Computed values

We ran r2SCAN meta-GGA on Ag at the Au position (site 4 of 5) in MgAu14Cu (#123) (1/28 substitution) and found that its unit-cell parameter a is 5.760 Å, its c lattice constant is 8.257 Å, its average distance from the dopant site to its 12 nearest neighbors is 2.862 Å and its lattice volume change on a per-atom basis is -0.040 %.